Calculated properties

formula & symmetry & case & theory & result & measured \\
\hline
Ni$_{7}$Gd$_{2}$ & R$\bar{3}$m & - & DFT (r2SCAN) & magnetic moment 1.39 Bohr magnetons per atom & Ni7Gd2 (phase not stated): saturation moment per atom 1.406 μB (probably not fully saturated) \\
rhombohedral K$_{2}$TiTeO$_{6}$ & R3 & - & DFT (r2SCAN) & depth of the electron polaron state below the conduction band minimum 1.13 eV; E$_{ST}$ (electron) 0.32 eV; small electron polaron binding energy on a metal or metalloid site 0.32 eV & - \\
SbAsSe$_{3}$ & Pnma & (001) slab, slab: large & the study of adsorption in HSE06+D4 (starting from r2SCAN+rVV10's structures) & E$_{ads}$ of CO (HSE06+D4) -0.20 eV & - \\
Bi$_{2}$TbO$_{4}$Br & P4/mmm & - & DFT (r2SCAN) & heat of formation -2.18 eV/atom & - \\